Simulation summary

Calculations on a defect pair of Mg substituting for B and Mg substituting for B in hexagonal boron nitride (at the measured lattice, charge -2) with r2SCAN meta-GGA (remark: such values missed their lab check) yield an initial-state N 1s core-level binding energy shift relative to the pristine crystal for an atom 1.2 Å from the defect center of -3.65 eV, an initial-state N 1s core-level binding energy shift relative to the pristine crystal for an atom 2.2 Å from the defect center of -3.18 eV, an initial-state N 1s core-level binding energy shift relative to the pristine crystal for an atom 2.3 Å from the defect center of -3.45 eV, an initial-state N 1s core-level binding energy shift relative to the pristine crystal for an atom 2.7 Å from the defect center of -1.77 eV, an initial-state N 1s core-level binding energy shift relative to the pristine crystal for an atom 2.8 Å from the defect center of -3.79 eV and an initial-state N 1s core-level binding energy shift relative to the pristine crystal for an atom 2.9 Å from the defect center of -1.23 eV.
Calculations on a 3-atom Sn cluster on a free monolayer of MoS2, with one top S in 16 missing (lowest form found, unreacted with the surface) with DFT (PBEsol) (remark: the same calculation in r2SCAN+rVV10 missed its lab check; each separated part has a vacancy of its own; the flat form isn't level) yield a binding energy per atom relative to isolated adatoms (positive = bound) of -0.43 eV and an energy cost of splitting off one atom as an isolated adatom of -0.90 eV.